| Compound | Symmetry | Theory | Remark | Alloy formation enthalpy from the Fmmm parent compounds Fe₃Co₃Ni₂ and Fe₃Co₃Pt₂ [meV atom⁻¹] |
|---|---|---|---|---|
| Fe₃Co₃NiPt | C2/m | r²SCAN | doubtful: it includes the strain energy of another functional's geometry | 21.28 |